Formula; System; Functional; d_min(Ti-Ni) [Å]; d_min(Ti-Al) [Å]; Bader charge on the titanium solute [e]; Normal expansion relative to the clean grain boundary [Å]
Ti substituting for Al at the Σ3 (111)[1-10] symmetric tilt grain boundary in CsCl-type NiAl; 3.52 solute atoms per nm²; r2SCAN; 2.40; 2.92; 1.39; 0.02